Q: What does r2SCAN+U give for Na₂Mn₂O(AsO₄)₂ (Cm, #8) (element: Na)?
A: The E_hull after complete Na extraction is 164 meV atom⁻¹.